{"compound": "VFeNiAl", "space_group": "F-43m", "method": "r²SCAN", "plasma frequency [eV]": 1.00, "rms Fermi velocity [×10⁵ m/s]": 1.53, "resistivity times mean free path [×10⁻¹⁶ Ω m²]": 78.2, "spin polarisation of current [%]": 100}
{"compound": "Ni₃RhZn", "space_group": "No. 11", "method": "r²SCAN", "plasma frequency [eV]": 4.35, "rms Fermi velocity [×10⁵ m/s]": 3.11, "resistivity times mean free path [×10⁻¹⁶ Ω m²]": 10.4, "lowest plasma frequency [eV]": 3.92, "highest plasma frequency [eV]": 4.65, "resistivity times mean free path along best axis [×10⁻¹⁶ Ω m²]": 8.65}